Simulation summary

According to r2SCAN, anhydrite (CaSO₄) (-0.8% uniaxial strain along [100]) has a min. optical phonon freq. at Γ (imag. as negative) of 61.71 cm⁻¹, a Tr(κ_L)/3 at 300 K of 5.952 W m⁻¹ K⁻¹ and an isotropic average of the lattice thermal conductivity tensor at 300 K in the absence of isotopic disorder of 6.000 W m⁻¹ K⁻¹. In experiments on unstrained CaSO4 (CaSO4 II (anhydrite), Cmcm), the thermal conductivity is 4.757 W/(m K). At the PET-OMat-S (machine-learned potential) level, LaAuSb₂ (P4/nmm) (on the lattice of LaCoSb2) shows a min. optical phonon freq. at Γ (imag. as negative) of 51.16 cm⁻¹.